Calculated properties

HSE06 gives trigonal SnSiGe$_2$ in P3m1 (under uniaxial strain of +4.5% in the [1$\bar{1}$00] direction, other dimensions fixed) an energy relative to the unstrained cell of 20.44 meV/atom and a uniaxial stress, positive in tension of 5.206 GPa. HSE06 predicts that monoclinic SbTe$_5$ in P2/m (biaxially strained by +3% in the (001) plane, cell otherwise fixed) has an energy relative to the unstrained cell of 13.89 meV/atom and a mean in-plane stress, positive in tension of 2.055 GPa. r2SCAN predicts that Mg3Pb4S7 in R-3m (+2.25% uniaxial strain along [0001]) has an energy relative to the unstrained cell of 3.190 meV/atom and a uniaxial stress, positive in tension of 2.011 GPa. r2SCAN gives tetragonal AlB$_2$P$_2$As in I$\bar{4}$m2 (biaxially strained by +2% in the (001) plane, cell otherwise fixed) an energy relative to the unstrained cell of 10.39 meV/atom and a mean in-plane stress, positive in tension of 5.368 GPa. PET-OMAD-S (machine-learned potential) gives In3AlAs2Sb2 in P3m1 (-1% uniaxial strain along [0001]) an energy relative to the unstrained cell of 0.808 meV/atom and a uniaxial stress, positive in tension of -0.851 GPa. PET-OMAD-S (machine-learned potential) gives rock-salt InSe in Fm-3m (+2% uniaxial strain along [001]) an energy relative to the unstrained cell of 1.777 meV/atom and a uniaxial stress, positive in tension of 1.117 GPa. PBEsol gives orthorhombic K$_2$NaLiSSe in Pmm2 (-1% (100) biaxial strain) an energy relative to the unstrained cell of 0.830 meV/atom and a mean in-plane stress, positive in tension of -0.545 GPa. r2SCAN+D3(BJ) predicts that rhombohedral In$_4$Se$_3$S in R3m (-1% [11$\bar{2}$0] uniaxial strain) has an energy relative to the unstrained cell of 0.568 meV/atom and a uniaxial stress, positive in tension of -0.638 GPa.